First-principles data

At the AMSET without the carriers' screening of phonons (r2SCAN's bands fitted to HSE06's, with spin-orbit coupling) level, Mg2GeSe4 [Pnma] shows an AMSET-calculated hole mobility μh at 900 K of 2 cm² V⁻¹ s⁻¹, an AMSET power factor S²σ at optimal hole doping at 900 K of 3.7 μW/(cm K²), a S (AMSET, p = 10¹⁹ cm⁻³, T = 900 K) of 507 μV K⁻¹, a maximum p-type thermoelectric figure of merit at 900 K (assumed κL) of 0.29, a hole drift mobility along the second-best axis at T = 900 K from AMSET of 1 cm² V⁻¹ s⁻¹ and an intrinsic hole–polar-phonon scattering rate at 900 K of 477.1 per ps. At the r2SCAN+rVV10 level, BeSeO4 [P3121] shows an incompressibility of 57 GPa. According to r²SCAN, the (10-17) surface of calcite LuBO3 [R-3c] has a surface energy per unit area of 1.2 J/m^2. According to r2SCAN+U, AlBeCoO4 [P4_122] has a calculated smallest direct gap of 3.20 eV. At the HSE06 level, As3GeNb [R3m] shows a theoretical density of 5.87 g/cm^3 and an E_hull (compound itself excluded from the hull) of 254 meV/atom. At the r2SCAN+rVV10 level, ordered Cs2ZnSn0.5Ge0.5Te4 [F222] shows an incompressibility of 14 GPa. According to Boltzmann equation in PET-OMat, on a structure that the potential relaxed and DFT didn't, F4MgMn [Cmmm] (temperature: 300) has a κC/(κP + κC) at 300 K (phonon BTE, ML potential) of 3.79 %, a proportion of heat-carrying phonon scattering due to 4-phonon interactions at 300 K (Peierls-Boltzmann equation, machine-learning force field) of 9.5 %, a phonon mean free path at which the normalized cumulative κL reaches 0.5 (BTE with an MLFF, T = 300 K) of 14.7 nm, an a-axis lattice thermal conductivity at 300 K (BTE, machine-learned potential) of 7.34 W/m·K, a lattice contribution to the thermal conductivity along b at 300 K (Boltzmann transport, ML interatomic potential) of 8.71 W/m·K and a lattice thermal conductivity κL in the c direction at 300 K from the phonon BTE with a machine learning interatomic potential of 13.05 W/m·K. According to r²SCAN, ordered Sr0.5Ca0.5SnO3 [R-3] has a calculated electronic band gap of 3.6 eV. At the HSE06 level, Bi2O6SeTh2 [I4/mmm] shows a calculated electronic band gap of 0.9 eV. At the HSE06 with spin-orbit coupling where it matters, at 300 K level, AlBP2 [I-42d] shows a hole density-of-states effective mass (HSE06) of 0.94 m_e. At the r²SCAN level, Bi2CCa6(0001) [P-3m1] shows a surface energy per unit area of 0.5 J/m^2. According to r2SCAN+U, CoO4V [Cc] has a calculated EP at the smallest direct gap of 0.01 eV, a birefringence Δn at 589 nm of 0.796 and an index of refraction n for 589 nm light of 3.89.